Computed values

Task: estimate the r2SCAN+rVV10 result for a Mo atom (bonded to 6 F, and to 2 O of the surface) of intact adsorbed MoF6 on hydroxyl-covered monoclinic HfO2(-111) with OH densities of 2.3 nm⁻² (terminal) and 2.3 nm⁻² (bridging) (surface coverage 0.76 nm⁻²) (remark: partly dissociated, with a bond stretched by over 18%).
Answer: shortest Mo–F bond length 1.83 Å, longest Mo–F bond 2.17 Å, smallest r(Mo–O) to a substrate atom 1.94 Å, max. Mo-O bond length (adsorbate-substrate) 1.95 Å and height h above the top non-H atom of the adsorbate-free slab 0.8 Å

Task: estimate the r2SCAN+rVV10 result for a Mo atom (in F5Mo; bonded to 5 F, and to Ru of the surface) of reacted MoF6 (split into F5Mo (on Al and Ru) and F (on Al and Ru)) on bare RuAl(110) (coverage 1.00 per nm²) (remark: other products may be lower).
Answer: shortest Mo–F bond length 1.84 Å, longest Mo–F bond 2.20 Å, adsorbate–substrate bond distance d(Mo–Ru) 2.23 Å and height h above the top non-H atom of the adsorbate-free slab 2.0 Å

Task: estimate the r2SCAN+rVV10 result for a Mo atom (in F3Mo; bonded to 3 F, and to 3 O of the surface) of the adsorbed product of the step O-H* + (O)2MoF4* → (O)3MoF3* + HF (earlier: MoF6 binds at O-H and loses F as HF, then the grafted group loses F as HF to another O-H) on hydroxylated α-Al2O3(0001) surface with 15.3 bridging OH groups per nm² (surface coverage 0.73 nm⁻²) (remark: the product may have lower forms).
Answer: shortest Mo–F bond length 1.87 Å, longest Mo–F bond 1.95 Å, smallest r(Mo–O) to a substrate atom 1.82 Å, max. Mo-O bond length (adsorbate-substrate) 1.86 Å and height h above the top non-H atom of the adsorbate-free slab 1.0 Å

Task: estimate the r2SCAN+rVV10 result for a Mo atom (in F5Mo; bonded to 5 F, and to O of the surface) of reacted MoF6 (split into F5MoO (with O from the slab, on Ti) and F (on Ti)) on surface-hydroxylated anatase TiO2(001) (4.7 OH_t/nm²) (surface coverage 0.78 nm⁻²) (remark: the real surface's full reconstruction is left out; other products may be lower).
Answer: shortest Mo–F bond length 1.83 Å, longest Mo–F bond 2.21 Å, adsorbate–substrate bond distance d(Mo–O) 1.65 Å and height h above the top non-H atom of the adsorbate-free slab 1.8 Å

Q: What does r2SCAN+rVV10 give for a Mo atom (bonded to 6 F, and to N of the surface) of intact adsorbed MoF6 on structurally distorted (100)-oriented cubic TaN with a bare surface (surface coverage 0.65 nm⁻²) (remark: the thin slab distorts; the surface is metastable, as it has a lower form; at best metastable, as a reacted form is lower)?
A: The shortest Mo–F bond length is 1.91 Å, the longest Mo–F bond is 2.14 Å, the adsorbate–substrate bond distance d(Mo–N) is 2.19 Å and the height h above the top non-H atom of the adsorbate-free slab is 1.5 Å.

Q: What does r2SCAN+rVV10 give for a Mo atom (bonded to 6 F, and to O of the surface) of intact adsorbed MoF6 on bare amorphous InGaZnO4 (coverage 0.86 per nm²) (remark: one small patch, and a learned potential made the glass; partly dissociated, with a bond stretched by over 18%; a bond of the surface opens)?
A: The shortest Mo–F bond length is 1.82 Å, the longest Mo–F bond is 2.29 Å, the adsorbate–substrate bond distance d(Mo–O) is 1.77 Å and the height h above the top non-H atom of the adsorbate-free slab is 1.1 Å.

Q: What does r2SCAN+rVV10 give for a Mo atom (in F4H2MoN; bonded to 4 F and N, and to N of the surface) of the adsorbed product of the step N-MoF5* + NH3 → N-MoF4(NH2)* + HF (earlier: MoF6 binds at N-H and loses F as HF) on β-Si3N4(0001) (6.0 NH2/nm², 6.0 NH/nm²) (surface coverage 0.67 nm⁻²) (remark: the product may have lower forms)?
A: The shortest Mo–F bond length is 1.91 Å, the longest Mo–F bond is 1.98 Å, the length of the Mo–N bond is 1.93 Å, the adsorbate–substrate bond distance d(Mo–N) is 1.77 Å and the height h above the top non-H atom of the adsorbate-free slab is 1.5 Å.